crystal & space group & system & method & remark & result \\
\hline
NiZnSb & F-43m & r2SCAN structure & HSE06 + Boltzmann transport with a constant mean free path & not checked against measurements & orbital MR (B ⊥ I, Bλ = 100 T nm, three-axis average) 0.56 %; orbital MR (B ⊥ I, Bλ = 1000 T nm, three-axis average) 18 %; orbital Δρ∥/ρ0 averaged over three axes at Bℓ = 100 T·nm 0.54 %; orbital Δρ∥/ρ0 averaged over three axes at Bℓ = 1000 T·nm 16 % \\
amorphous InGaZnO4 of low density (4.75 g/cm³) & - & O atom (bonded to 1 In, 1 Ga and 1 Zn at 1.82 to 2.17 Å), defect-free, quenched sample 5 & r2SCAN & such values missed their lab check; a learned potential made the glass & ¹⁷O quadrupolar coupling constant C_Q 3.91 MHz; EFG tensor asymmetry 0.89 \\
Si(110), with one H on each top Si atom & - & etch step (*Si)SiF3 + HF(g) + H2O(g) → *SiH + H2O(g) + SiF4(g) (HF breaking the last Si-Si back bond, with H2O as the proton's relay; once the site has reacted with 2 HF), 1.25 nm² cell & r2SCAN+rVV10 & its k-points omit Γ, so the gap may be too wide; may include the relief of strain in an etched pit & vacuum-aligned highest occupied level of the product slab, free of gaseous products -5.35 eV; E_LUMO − E_vac of the slab (after the step, any gaseous product desorbed) -3.23 eV \\
scandium-doped wurtzite AlN (41.7% of cation sites) with dopants filling consecutive basal planes in turn & - & variable-cell relaxation to zero stress, Al28Sc20N48 supercell & HSE06 & - & basal-plane static dielectric constant at fixed strain 9.81; low-frequency dielectric constant for E ∥ c, clamped cell 11.24 \\
polar orthorhombic (Pca21) HfO2 with Er on 6.25% of the cation sites and compensating vacancies on 1.56% of the O sites & - & (111) film at -2% biaxial strain, one quasi-random Hf30Er2O63 cell & HSE06 on r2SCAN+rVV10 geometries & not checked against measurements; 4f levels left out & theoretical band gap Eg (counting any defect levels) 4.87 eV \\
Ru at the coincidence interface of Cu(111) with Ta-terminated WC-type TaN(0001) & - & one solute atom per 0.66 nm², matched at 4:3 surface cells, rotated by 30°, TaN strained by -0.6% and -0.6% & PBEsol & not checked against measurements; an idealized interface, with no sites tried inside the TaN & impurity segregation energy from substitutional solution in bulk copper, energetically most favourable site (negative if bound) -1.02 eV \\
B on Si's site with added H near the interface of amorphous SiO2 on amorphous InGaZnO4 (model 2) & - & 3.0 Å into the amorphous SiO2 from interface 1 & HISS & one site in one model; one charge is only metastable; the same calculation in HSE06 missed its lab check & +1/0 CTL referenced to the VBM of amorphous InGaZnO4 -0.49 eV \\
amorphous Si3N4 film surface with NH2 and NH site densities of 4.3 and 4.3 nm⁻², respectively & - & reaction N-H* + Mo(cht)(CO)3 → N-Mo(CO)3(cht·H)* (Mo(cht)(CO)3 = tricarbonyl(cycloheptatriene)molybdenum), 1.16 nm² supercell & rev-vdW-DF2//r2SCAN+rVV10 & r2SCAN+rVV10 missed its lab check on barriers; a higher saddle may lie on the way; a lower path may exist; its edge-sharing tetrahedra may be unusually reactive; one patch of a glass that a learned potential made; the slab has a lower form & reaction barrier from the adsorbed state 1.71 eV; transition-state level, with the zero of energy at the separated reactants 0.93 eV \\
amorphous In-Ga-Zn oxide (In:Ga:Zn = 1:4:1) & - & O atom (bonded to 1 In and 3 Ga; 3.05 Å from the defect) at an O vacancy (charge 0; the missing O was bonded to 1 In and 2 Ga; nearest metals Ga at 1.3 Å, Ga at 1.7 Å, In at 2.5 Å, Ga at 3.1 Å and Ga at 3.4 Å) & LAK on r2SCAN geometries & such values missed their lab check; a learned potential made the glass & ¹⁷O quadrupolar coupling constant C_Q 1.69 MHz \\
H3O⁺-assisted hydrolytic Si–C bond rupture in aqueous medium (Si(CH2SiH3)2F-CH2SiH3 cluster for SiC or SiCO) & - & 1 M etchant, +3 explicit H2O, direct reaction, no adduct formed & ωB97M-V/SMD//B3LYP-D4 & this method missed its lab check; no saddle was found, so a constrained structure stands in for it; probably too high, as the hydronium must stay beside the bond & electronic energy of the second transition state relative to the separated reactants (Si-O forms, Si-C breaks and H transfer) 107.4 kJ/mol \\
H interstitial near the m-HfO2(001)/a-SiO2 interface & - & 0.5 Å into the amorphous SiO2 from interface 2, bonded to 1 O at charge +1, bonded to 2 Hf at charge -1, Fermi level at the VBM of monoclinic HfO2, against H2 molecules & r2SCAN & one site in one model; the H stays a proton, with its electrons on the stack's own atoms; not checked against measurements & formation energy (q = 0) 1.23 eV \\
adsorbate-free monoclinic HfO2(001) surface & - & ordered monolayer of the thiol C18H38S (R-SH → RS* + H*, R = octadecyl, H* on a surface anion), coverage 3.79 molecules nm⁻², 1 per surface cell & rev-vdW-DF2 & this kind of calculation missed its lab check; such tilts were far too large & polar angle of the tail axis measured from the substrate normal 49 deg \\
GaN & P63mc, No. 186 & ordered Cd-for-Ga substitution (1 per 8 Ga sites), wurtzite-type, uncharged Ga7CdN8 cell in space group P3m1, under pure shear stress along [-12-10] on (10-10), remaining stresses relaxed & r2SCAN & run without spin, though a magnetic state lies lower at the highest stress & strain energy at 21% shear strain 124.4 meV/atom; strain energy at 24.5% shear strain 165.0 meV/atom; strain energy at 28% shear strain 206.8 meV/atom \\
CH3NH2(ads) → CH2NH2(ads) + H(ads) on CoSi2(110) with mixed Co/Si termination & - & - & rev-vdW-DF2 & - & TS C···H distance (bond cleavage) 1.54 Å; magnitude of the imaginary frequency at the transition state in the rigid-slab approximation 840 cm^-1; net charge on the adsorbate at the saddle point (Bader partitioning) -0.36 e; ZPE correction to the forward barrier -0.15 eV \\
amorphous In-Ga-Zn oxide (In:Ga:Zn = 1:1:4) & - & In atom (bonded to 5 O; 3.17 Å from the defect) at interstitial H (charge -1; as a hydroxyl; nearest metals Zn at 2.4 Å, Zn at 2.5 Å, Ga at 2.5 Å, Ga at 2.8 Å and In at 3.2 Å) & r2SCAN & such values missed their lab check, which had only other elements; a learned potential made the glass; it may ionize in a larger cell; metals trap two of the electrons, and in HSE06 such forms are almost never as stable as charge +1; includes a lasting rearrangement of the glass & indium-115 quadrupolar coupling C_Q 159 MHz; EFG tensor asymmetry 0.10 \\
the aqueous cleavage of the Si-N bond of Si(NH2)2F-NHSiH3 (a cluster model of silicon nitride) by water & - & 3 further explicit waters, in pure water, associative path & ωB97M-V/C-PCM//B3LYP-D4 & this method missed its lab check; the change with temperature is unreliable; ωB97M-V's Si-N barriers are far below those from measured etch rates & log10 of the Eyring rate constant per bond (s⁻¹) in pure water at 80 °C 0.9; log10 of the Eyring rate constant per bond (s⁻¹) in pure water at 160 °C 1.1 \\
gaseous Hf(MeCp)Me(OMe) & - & name: methoxo(methyl)(methylcyclopentadienyl)hafnium & ωB97M-V//ωB97X-D3(BJ) & more diffuse functions might bind the anion more & E(anion//anion) − E(anion//neutral) -0.01 eV \\
α-In2Se3 homobilayer (both tetrahedrally coordinated sides at the interface) switching from AcBbA BcCaB to AcBbA CaAbC by interlayer sliding & - & +1% equibiaxial strain, bottom-up stacking notation, uppercase anions & LDA & the same calculation in r2SCAN+rVV10 missed its lab check; a layer's own planes slip at some shifts, so it may keep its form only by symmetry & shear domain wall thickness in the FK model 3.20 nm \\
reaction Mo(PhEt)* → Mo(cyclo[C(CHCH3)CHCHCHCHCH])* + H* on Mo(321) & - & PhEt: ethylbenzene & rev-vdW-DF2 & this method puts whole depositions too far uphill & reaction energy for separately adsorbed reactants and products -0.58 eV \\
a-InGaZnO (In:Ga:Zn = 10:1:1) & - & O atom (neighbours Zn at 1.99 Å (which has 4 O), Zn at 2.07 Å (5 O), In at 2.13 Å (4 O), In at 2.16 Å (4 O); 2.43 Å from the defect) at an O vacancy (charge 0; the missing O was bonded to 4 In; nearest metals In at 2.0 Å, In at 2.0 Å, In at 2.5 Å, In at 3.0 Å and Zn at 3.4 Å) & r2SCAN & such values missed their lab check; a learned potential made the glass; it may ionize in a larger cell & ¹⁷O quadrupolar coupling constant C_Q 1.56 MHz; EFG tensor asymmetry 0.43 \\
cyclo[CH2CH2CH2CH2CH2CH2](ads) on Cu(111) & - & - & detailed balance with unit sticking on rev-vdW-DF2 & this method missed its lab check on binding energies & desorption rate constant at 200 °C, log10(k/s⁻¹) 10.0; desorption rate constant at 300 °C, log10(k/s⁻¹) 10.8; desorption rate constant at 400 °C, log10(k/s⁻¹) 11.4 \\
SnF4(001) & - & reaction Sn(Me2amd)* + 3 F* → Sn vacancy + SnF3(Me2amd)(g) (Me2amd = N,N'-dimethylacetamidinate) at a top Sn atom (originally bonded to 6 F), 1.65 nm² surface cell & r2SCAN+rVV10 & not checked against measurements & energy to desorb the etch product 4.69 eV \\
amorphous gallium zinc oxide with an atomic Ga:Zn ratio of 5:1 & - & O vacancy (charge +1; the missing O was bonded to 3 Ga; nearest metals Ga at 1.9 Å, Ga at 2.1 Å, Ga at 2.2 Å, Zn at 2.9 Å and Ga at 3.0 Å) & HSE06 on r2SCAN geometries & not checked against measurements; a learned potential made the glass; it may ionize in a larger cell; this form is never the stable one in HSE06 & standard deviation of the full EPR spectrum due to In, Ga and H hyperfine splittings 76.9 mT; rms width of the whole ESR spectrum from In, Ga and H hyperfine coupling with the dominant nucleus omitted 13.5 mT; participation ratio (PR) of the spin density as a fraction of a roughly 170-atom cell 0.048 \\
the gas-phase dissociation SnCl3(OMe) → SnCl3 + OCH3 & - & - & PBE0-D3(BJ)//ωB97X-D3(BJ) & not checked against measurements & bond strength (BDE, 0 K) 2.82 eV \\
the reaction Co(EtCp)2* → Co(cyclo[C(CHCH3)CHCHCHCH])(EtCp)* + H* on Co(0001) & - & - & harmonic transition-state theory on r2SCAN+rVV10//rev-vdW-DF2 & the same calculation in rev-vdW-DF2 missed its lab check on barriers & log10 of the forward rate constant in s⁻¹ at 200 °C 7.4; log10 of the forward rate constant in s⁻¹ at 300 °C 8.4; log10 of the forward rate constant in s⁻¹ at 400 °C 9.2; log₁₀ of the surface reaction probability per collision from the gas phase at 300 °C 0.0 \\
SiCl2OH bound to the silicon-terminated (10-11) face of hexagonal-phase MoSi2 & - & - & r2SCAN+rVV10//rev-vdW-DF2 & the same calculation in rev-vdW-DF2 missed its lab check & formation energy with H2O(g), SiH4(g), HCl(g) and H2(g) as reference species -3.83 eV \\
La3B2N4 & Immm, No. 71 & r2SCAN-optimized geometry with lattice parameters a < b < c & r2SCAN + spin-orbit coupling & - & ballistic conductance per unit area across the (001) plane 0.127 ×10¹⁵ S/m²; ballistic conductance per unit area across the (100) plane 0.211 ×10¹⁵ S/m²; ballistic conductance per unit area across the (010) plane 0.177 ×10¹⁵ S/m²; ballistic conductance per unit area across the (110) plane 0.195 ×10¹⁵ S/m²; ballistic conductance per unit area across the (101) plane 0.203 ×10¹⁵ S/m²; ballistic conductance per unit area across the (011) plane 0.165 ×10¹⁵ S/m² \\
bare W(110) surface & - & WCl5 adsorbed on a full inhibitor layer of butanethiol (bound by BuSH → C4H9* + S* + ½ H2; 2.7 per nm²), 1.48 nm² supercell & transition-state theory on r2SCAN+rVV10 & not checked against measurements; it binds more strongly between the inhibitors; the adsorbed precursor is ionized, so this holds only at about one per cell; with estimated vibrations & Arrhenius activation energy for molecular desorption (400 °C) 1.39 eV; log10 of the desorption prefactor of the molecularly adsorbed species in s⁻¹ at 400 °C 17.0; base-10 logarithm of the rate constant for desorption of the intact molecule in s⁻¹ at 250 °C 3.5; base-10 logarithm of the rate constant for desorption of the intact molecule in s⁻¹ at 400 °C 6.5; base-10 logarithm of the rate constant for desorption of the intact molecule in s⁻¹ at 550 °C 8.4 \\
Ga dangling bond back-bonded to three N atoms near the interface of Si3N4 on the polar faces of GaN & - & 0.6 Å into the GaN from interface 1, the Ga face, (0001), of GaN against Si3N4, total charge 0, reaction: Ga-H → bare Ga + H on a nearby anion & HISS & one path at one site in one model; not checked against measurements & forward activation energy 1.96 eV; reverse barrier 0.42 eV; reaction energy 1.54 eV \\
α-cristobalite SiO2(101) with 4.9 single silanols per nm² & - & etch step (*NH)(*O)2SiF + HF(g) + HF(g) → (*NH)(*O)SiF2 + *OH + HF(g) (HF breaking the Si-O back bond, with a second HF as the proton's relay; NH in place of one of the site's O neighbours), 1.63 nm² cell & HSE06-D3(BJ)//r2SCAN+rVV10 with a CCSD(T) cluster correction & not checked against measurements & simultaneous adsorption energy of both reactant molecules (below zero when bound) -1.17 eV; E_rxn (non-interacting products minus non-interacting reactants) 0.26 eV; ΔE (separated reactants → adsorbed products) -0.20 eV \\
Si–Cl bond cleavage by HF2⁻ in aqueous solution in the Si(OSiH3)2(OH)-Cl cluster model of SiO2 with residual Cl & - & 1 M etchant, +3 explicit H2O, direct reaction, no adduct formed & PBE0-D3(BJ)/SMD//B3LYP-D4 & this method missed its lab check & G(reactant complex) − G(separated reactants) at 25 °C 18.1 kJ/mol; G(TS) − G(separated reactants) at 25 °C for forming Si-F and breaking Si-Cl 45.6 kJ/mol; Gibbs free energy of the product complex relative to the separated reactants at 25 °C -45.6 kJ/mol \\
SiIOH/RuSi(110) (CsCl-type, Ru/Si-terminated) & - & - & rev-vdW-DF2 & - & shortest Si-Ru distance (adsorbate Si, surface Ru) 2.42 Å; shortest Si-Si bond length at the adsorbate/surface interface 2.90 Å; internal O-H bond length of the adsorbate 0.97 Å; internal O-Si bond length of the adsorbate 1.66 Å; internal Si-I bond length of the adsorbate 2.54 Å \\